Simulation summary

K₇LiPb₈O₁₂(010) [P1] | r2SCAN (remark: may be polar) | surface energy 0.45 J/m2
ScNbFeAl₃ [R3̄m] | r2SCAN | largest atomic moment 2.63 μB | magnetisation 0.26 T | size of the spin polarisation at Fermi level 27 % | lead of parallel spins over the best other order 71.4 meV per magnetic atom
Mg₃Se₂S(116) [I4̄m2] | r2SCAN+rVV10 | surface energy 0.67 J/m2
Ca3SnTe5 [I-4m2] | r2SCAN | energy of formation -1.25 eV/atom
MgGeV₂O₈(001) [P4̄] | r2SCAN | surface energy 0.71 J/m2
ScRh2Sb [I4/mmm] | r2SCAN | energy of formation -0.86 eV/atom
La2BeO4 [I4/mmm] | HSE06 | calculated band gap 3.42 eV
FeRhAl₂ [I4/mmm], neutral iron vacancy defect | r2SCAN | change of the net moment by a vacancy 2.13 μB
Sb₄Te(0001) [R3̄m] | r2SCAN+D4 | work function 5.16 eV
Ti₃CO [C2/c] | r2SCAN | calculated band gap 0.00 eV
Mg4CuZn4AlSi10P20 [I-4], B on Si's site | r2SCAN, against HSE06's band edges | defect's donor level, below the conduction-band bottom 1.56 eV | defect's acceptor level, above the valence-band top 0.13 eV | defect's deepest level, from the nearer band edge 0.13 eV
Sc₃Nb₂Bi₃(112̄0) [P6₃/mcm] | r2SCAN+rVV10 | work function 3.42 eV
NbSi [Pnma] | r2SCAN | mean energy of a set of vacancies 0.93 eV
Cu₃VSe₂S₂ [Cmm2] | r2SCANh | energy of formation -0.69 eV/atom
YZrRe₄ [P6₃mc] | r2SCAN | shear modulus 58 GPa | Young's modulus 162 GPa
Cu₁₆Hg₈Si₇PoTe₃₂ [P4̄2m] | HSEsol | density 6.67 g/cm³ | energy above competing phases 13 meV/atom
Cs₃RbLi₃Te₃ [P4/nmm] | PBEsol | density 3.78 g/cm³ | energy above competing phases 31 meV/atom | states at Fermi level 0.13 per eV per atom
CdZnGe₂P₄ [I4̄] | G0W0 with spin-orbit coupling | calculated band gap 1.86 eV
PdCu₃In₂ [P3̄m1] | r2SCAN | energy of formation -0.14 eV/atom
Ag6AuSc5(SeO4)12 [C2/m] | HSEsol | energy of formation -1.15 eV/atom
Cu₅Sn₄(101̄) [P2₁/c] | r2SCAN | adsorption energy of H by r2SCAN -0.20 eV | adsorption energy of CO by r2SCAN -0.84 eV | adsorption energy of H less that of CO by r2SCAN 0.64 eV
CsCdZn₃Ga₃Al₂Te₃Se₉ [P1] | the study of doping limits (r2SCAN+rVV10, against HSE06's band edges) | n-type doping limit below the conduction-band bottom 1.02 eV | p-type doping limit above the valence-band top 1.04 eV | lower doping limit 1.02 eV
LaTh2ON3 [R-3m] | HSE06 | calculated least direct gap 2.88 eV | calculated band gap with spin-orbit coupling 2.15 eV
Bi₇As₉O₂₄ [P1] | r2SCAN | volume 15.8 Å³/atom
Zr₇WB₁₆ [P6/mmm] | LDA | energy of formation -0.98 eV/atom
Na₆Th₇GeF₃₀ [R3̄] | r2SCAN | energy of formation -3.91 eV/atom
Cd₄BeS₅ [I4̄] | HSE06 | energy of formation -0.83 eV/atom
Ta₃NbGa₂C [Fd3̄m] | r2SCAN | density 12.48 g/cm³ | cohesive energy 6.70 eV/atom | states at Fermi level 0.26 per eV per atom
Sr₂Ca₃Si₂N₆ [C2/c] | r2SCAN | net moment 0.00 μB/atom
KAlTiGeO₆ [C2] | HSE06 | calculated band gap 5.77 eV
Co₂Ni₁₃ [P1̄] | r2SCAN | calculated band gap 0.00 eV
Mg₄Au₂O₃ [P3̄m1] | r2SCAN | energy of formation -2.02 eV/atom